## indium gallium oxide (amorphous, 1 In per 5 Ga), O atom (bonded to 1 In and 2 Ga; 3.16 Å from the defect) at an O vacancy (charge 0; the missing O was bonded to 1 In and 2 Ga; nearest metals In at 1.4 Å, Ga at 1.5 Å, Ga at 2.5 Å, In at 3.4 Å and Ga at 3.6 Å)
HSE06 on r2SCAN geometries results
remark: such values missed their lab check; a learned potential made the glass
quadrupole coupling C_Q of ¹⁷O: 6.18 MHz

## NbC (Fm-3m), Ti migration by the interstitial mechanism
r²SCAN results
Bader charge of Ti (at the transition state): 1.18 e
magnetic moment of Ti (at the transition state): 0 μB
relaxation volume (at the transition state): 21.5 Å³
shortest Ti-C distance (at the transition state): 1.93 Å
shortest Ti-Nb distance (at the transition state): 2.12 Å

## amorphous SiO2 with 4.1 OH per nm², band of the antisymmetric Si-O stretch of O bonded to two Si (one mode per cell) at the reacting site before the step O-H* + O-SiMe2(NMe2)* → (O)2SiMe2* + HNMe2 (earlier: SiMe2(NMe2)2 binds at O-H and loses NMe2 as HNMe2), 1.5 nm² cell
rev-vdW-DF2 results
remark: such values missed their lab check in r2SCAN+rVV10; one small patch, and a learned potential made the glass
harmonic wavenumber: 1016 cm-1

## N(Si)2 dangling-bond defect near the Si(001)/Si3N4 interface, 3.0 Å into the amorphous Si3N4 from interface 1, total charge 0, reaction: N-H → bare N + H on a nearby anion
r2SCAN + harmonic transition-state theory results
remark: one path at one site in one model; only H's modes are counted; no tunnelling; not checked against measurements
kinetic isotope effect on the forward rate, hydrogen over deuterium (at 125 °C): 3.3
kinetic isotope effect on the forward rate, hydrogen over deuterium (at 400 °C): 2.2
kinetic isotope effect on the reverse rate, hydrogen over deuterium (at 125 °C): 3.6
kinetic isotope effect on the reverse rate, hydrogen over deuterium (at 400 °C): 2.3

## bixbyite In2O3, vacancy-F pair (V_In–F_O), on the In site with 6 O neighbours at a mean 2.19 Å, net spin 1 μB at charge +1 and 0 μB at charge 0
HSE results
remark: one charge is never the lowest (negative U); a lower electronic state was found; the host also self-traps holes; such energies were too low in their lab check
vertical emission energy if radiative (hole capture at charge 0): 0.47 eV

## Ru(0001), with a quarter layer of O in hcp hollows (2×2), N atom (bonded to H and 2 C, and to Ru of the surface) of intact adsorbed HNEtMe, coverage 0.99 per nm²
r2SCAN+rVV10 results
bond length N-H: 1.02 Å
shortest bond length N-C: 1.48 Å
longest bond length N-C: 1.49 Å
bond length N-Ru (to the surface): 2.28 Å
height above the adsorbate-free surface's top heavy atom: 1.1 Å

## non-crystalline In–Ga–Zn oxide with [In]:[Ga]:[Zn] = 2:1:3, O atom (bonded to 4 Zn; 2.67 Å from the defect) at interstitial H (charge -1; as H on metal; nearest metals Zn at 1.7 Å, Zn at 1.8 Å, Zn at 1.9 Å, Ga at 3.5 Å and In at 3.5 Å)
HSE06 on r2SCAN geometries results
remark: such values missed their lab check; a learned potential made the glass; usually not the lowest form at this charge; includes a lasting rearrangement of the glass; the sign means little, as η is near 1
quadrupole coupling C_Q of ¹⁷O: 2.14 MHz

## pristine GaN (10-10) facet, N atom (in C4H13N2Si; bonded to 2 C and Si) of reacted SiH(NMe2)3 (split into C4H13N2Si (on Ga and N) and C2H6N (on Ga)), coverage 1.01 per nm²
PBEsol ΔSCF on r2SCAN+rVV10 geometries results
remark: not checked against measurements; other products may be lower
core-level N 1s binding-energy shift (relative to N bonded to 2 C and Si in gaseous SiH(NMe2)3): -0.09 eV

## a-Ru72Si18N10, melt-quenched
GGA-PBEsol results
remark: a learned potential made the glass
shortest distance from N to the nearest N: 2.48 Å
shortest distance from N to the nearest Si: 1.75 Å
shortest distance from N to the nearest Ru: 1.87 Å
shortest distance from Si to the nearest Si: 2.49 Å
shortest distance from Si to the nearest Ru: 2.28 Å
shortest distance from Ru to the nearest Ru: 2.38 Å

## hafnon (HfO4Si), N-F pair (N_O–F_O), charge +1, spin 1/2, about Cs symmetry, nucleus: Si with 3 O at 1.62 to 1.63 Å and 1 N at 1.74 Å, 1.74 Å from the atom with the most spin
HSE results
net spin on the atom (in its Voronoi cell): 0.014 electrons
net s spin on the atom (in its PAW sphere): -0.004 electrons
net p spin on the atom (in its PAW sphere): -0.005 electrons
net d spin on the atom (in its PAW sphere): 0.009 electrons

## F_O defect in amorphous InGaZnO4, at an O site originally bonded to Ga at 1.90 Å, Zn at 2.13 Å, In at 2.18 Å, In at 2.25 Å
HSE06 (relaxed in HSE06) results
remark: a learned potential made the glass; not checked against measurements; one site in one model
Fermi level, counted upwards from the conduction band minimum, at which the ion takes two electrons and parts into a neutral O vacancy and a distant ion (charge +1): 0.60 eV

## •N≡Si2Ga dangling bond with an added H, near the interface of Si3N4 on polar-face Al0.25Ga0.75N, 1.3 Å into the amorphous Si3N4 from interface 1, the metal face, (0001), of Al0.25Ga0.75N against Si3N4
HISS results
remark: one site in one model; a lower structure may be missing; not checked against measurements
passivation reaction energy (negative if exothermic) exchanging atoms with H2 molecules (Fermi level at mid-gap of Al0.25Ga0.75N): -1.68 eV

## HfO2/Si(001), O atom (bonded to 2 Si at 1.66 to 1.67 Å with an angle of 142°; 1.7 Å from the defect's centre; 0.1 Å into the amorphous HfO2 from the interface) at a Si dangling bond (backed by two Si and one O) (charge 0; spin moment 1 μB; 0.5 Å into the Si from the interface) in a stack
HSE06 ΔSCF results
remark: atoms' shifts narrowly missed their lab check; one small model of the interface; the mean of any spin-split line
core-level O 1s binding-energy shift (relative to the same atom without the defect): -0.07 eV

## amorphous Ga2O3, O atom (bonded to 3 Ga; 3.69 Å from the defect) at an O vacancy (charge 0; the missing O was bonded to 3 Ga; nearest metals Ga at 1.5 Å, Ga at 1.6 Å, Ga at 2.1 Å, Ga at 3.2 Å and Ga at 3.4 Å)
HSE06 on r2SCAN geometries results
remark: such values missed their lab check; a learned potential made the glass
quadrupole coupling C_Q of ¹⁷O: 6.80 MHz

## a-Y2Si2O7, reaction Si-O + HF → Si-F + H-O of one molecule with one Si-O bond, at one 1.57 Å bond picked for a low transition state, with the attacked Si bonded to 4 O, and the leaving O to 1 Si and 2 Y at angles of 125° and 140° to the bond
r2SCAN on r2SCAN+rVV10 geometries results
remark: the same calculation in r2SCAN+rVV10 missed its lab check on reaction energies; a learned potential made the glass; other bonds change too; the search is unsure in glasses with a metal; the attacked bond doesn't fully break
reaction energy (from the free gas and the empty glass, negative if favourable): -0.26 eV

## baddeleyite-type HfO2, Cu-Y pair (Cu_i–Y_Hf), in its lowest form at each charge
HSE results
remark: not checked against measurements
change in formation energy at a hydrostatic volume change of -1.5% (charge 0): 208 meV
change in formation energy at a hydrostatic volume change of +1.5% (charge 0): -234 meV
change in formation energy at -2% biaxial strain in the (001) plane (charge 0): 476 meV
change in formation energy at +2% biaxial strain in the (001) plane (charge 0): -503 meV
change in formation energy at -1% strain under uniaxial stress along [100] (charge 0): 76 meV
change in formation energy at +1% strain under uniaxial stress along [100] (charge 0): -82 meV

## rock salt MgO, C at the O position (C_O), net spin 3 μB at charge +1 and 2 μB at charge 0
r²SCAN results
remark: such energies were too low in their lab check
vertical emission energy if radiative (electron capture at charge +1): 2.71 eV
vertical photoionization energy (electron release from charge 0): 4.95 eV
vertical emission energy if radiative (hole capture at charge 0): 0.74 eV
vertical photoionization energy (hole release from charge +1): 2.98 eV

## (001)-cut slab of θ-Al2O3 (C2/m) with 6 cationic layers and vacuum on both sides, indexed on a 11.8 × 2.9 × 5.6 Å cell, 2×1 cell, with 1 × (O added as a peroxide) on each face per 34 Å² cell
PBEsol on r2SCAN+rVV10 geometries results
remark: not checked against measurements
energy change from the bare film (per O added as a peroxide, taking up O2, negative if favorable): -0.668 eV

## gaseous AlCl2(OSiMe3), name: dichloro(trimethylsiloxo)aluminium
G0W0@ωB97X-D3(BJ)//ωB97X-D3(BJ) results
binding energy of occupied level 1 (counted from the highest, with levels of like energy grouped): 10.8 eV

## conversion of surface-bound HCHO to surface-bound CH2 and one O adatom on Mo(110) with acac preadsorbed at an areal density of 2.3 nm⁻², 1.75 nm² cell, acac: acetylacetonate
harmonic transition-state theory on RPBE//rev-vdW-DF2 results
remark: the layer rearranges into a lower form than its reference; the layer has a lower arrangement that the search missed
log10 of the backward rate constant in s⁻¹ (300 °C, per site at unit coverages): -8.3

## zinc blende BN, Mg at the B position (Mg_B), charge +1, 2 unpaired electrons
r2SCAN + T-matrix results
remark: not checked against measurements; the defect's scattering is probably a little low; a charged defect's resonance can depend on the cell's size; leaves out scattering by the defect's spin or reorientation; rough, as its spin state depends on the k-points; sensitive to a small gap between the defect's levels
lowest resonant phonon-scattering frequency (sharp or broad, from the scattering phase shifts): 8.7 THz

## 2H-WSe2 (P63/mmc) with Hf on 4.17% of the W sites (6.7×10²⁰ cm⁻³), bulk layered crystal, periodic array of neutral dopants, at the undoped r2SCAN+rVV10 lattice
r2SCAN+rVV10 results
remark: not checked against measurements; rough, as the carriers share unlike valleys
mean linear lattice strain if the cell were freed: 0.135 %
lattice strain along c if the cell were freed: -0.727 %
lattice strain perpendicular to c if the cell were freed: 0.567 %
linear lattice strain per dopant density: 2.02 Å³
computed change in the band gap from the dopants' lattice strain alone: -0.040 eV

## Pd2Si (P-62m), Zn migration by the vacancy mechanism, on Pd's site, paired with a vacancy of Pd
r²SCAN results
remark: this method missed its lab check
activation energy of diffusion at a fixed vacancy concentration: 1.01 eV

## AlF3, recoil event initiated on the fluorine sublattice, α-AlF3 structure, bonded to 2 Al, 176-atom cell at 0 K, kicked along [-0.74 -0.26 1 0.58], 97° from pointing at a bonded neighbour, on a line that passes 0.1 Å from the F atom 2.9 Å ahead, one trajectory after a recoil of 24.8 eV
r2SCAN molecular dynamics results
distance of the struck atom from its site (at 339.97 fs): 2.84 Å

## amorphous In-Ga-Zn oxide (In:Ga:Zn = 5:1:3), O atom (bonded to 1 In, 1 Ga and 1 Zn; 1.68 Å from the defect) at interstitial H (charge +1; as a hydroxyl; nearest metals Ga at 2.3 Å, In at 2.5 Å, Ga at 2.8 Å, In at 2.9 Å and Zn at 3.0 Å)
r²SCAN results
remark: such values missed their lab check; a learned potential made the glass; includes a lasting rearrangement of the glass
quadrupole coupling C_Q of ¹⁷O: 2.94 MHz
field-gradient asymmetry η: 0.77

## gas-phase dissociative electron attachment e⁻ + Co(EtCp)(OH) → Co(EtCp)⁻ + OH
B2GP-PLYP-D3(BJ)//ωB97X-D3(BJ) results
remark: not checked against measurements
thermochemical threshold energy at 0 K: 3.16 eV

## near-interface B_Si–H complex in SiO2/Si(001) model 3, 7.7 Å into the Si from interface 1
HSE results
remark: one site in one model; this method missed its lab check
isotropic Si-29 hyperfine coupling of the atom with the most spin (charge state -1): -180.1 MHz

## P on Si's site near the interface of SiO2 on Si0.75Ge0.25(001) strained to Si, 1.1 Å into the amorphous SiO2 from interface 1, at a site bonded to 4 O
HSE results
remark: one site in one model
net spin moment (charge state -1): 0.00 μB
length of the P atom's shortest bond, to O (charge state -1): 1.602 Å
intrinsic atomic orbital (IAO) charge of the P atom (charge state -1): 1.32 e

## non-crystalline In–Ga–Zn oxide with [In]:[Ga]:[Zn] = 5:1:6, Zn atom (bonded to 4 O; 3.72 Å from the defect) at an O vacancy (charge 0; the missing O was bonded to 2 In and 2 Zn; nearest metals In at 1.6 Å, In at 1.9 Å, Zn at 2.3 Å, Zn at 2.7 Å and Zn at 2.9 Å)
r²SCAN results
remark: such values missed their lab check; a learned potential made the glass
quadrupole coupling C_Q of ⁶⁷Zn: -18.9 MHz
field-gradient asymmetry η: 0.65

## the reaction Rh(C2H4)2(acac)* → Rh(C2H4)(acac)* + C2H4* on Rh(211) precovered with 11.2 B per nm², 1.78 nm² cell, acac: acetylacetonate
optB88-vdW//rev-vdW-DF2 results
remark: the same calculation in rev-vdW-DF2 missed its lab check on clean surfaces' barriers; DFT didn't follow the whole path
activation barrier from the adsorbed reactant: 0.16 eV
energy of the transition state relative to the gas-phase reactant: -2.65 eV

## an extra Zn atom in amorphous SnO2, charge +2, mean over cells
r²SCAN results
remark: a learned potential made the glass
Bader charge of Zn (at the start of migration): 1.33 e
net spin moment (at the start of migration): 0.0 μB
distance from Zn to its nearest atom (at the start of migration): 1.90 Å
strain energy of the glass (at the start of migration): 1.54 eV

## Ni (Fm-3m, #225), isolated [100] wire in vacuum, 0.59 nm in diameter,, 9 atoms per repeat, 300 K, current along the wire
GGA-PBEsol results
remark: not checked against measurements; very sensitive to the Fermi level
ballistic conductance: 4.24 G₀
ballistic conductance per cross-sectional area: 1.22 ×10¹⁵ S/m²
ratio to the bulk's ballistic conductance per area: 0.628
ratio to the bulk's conductivity (at the same constant relaxation time): 0.676
share of the ballistic conductance in the majority spin channel: 47 %